Calculated properties

At the rev-vdW-DF2 level, CHCHCCHCHCC adsorbed on Al-terminated NiAl(100) shows a shortest bond from adsorbate C to surface Al of 1.96 Å and a longest C-C bond length within the adsorbate of 1.45 Å.